Simulation summary

RbCrVCl6 (P-31c); v2-sregTM; largest local magnetic moment (spin contribution): 3.040 μB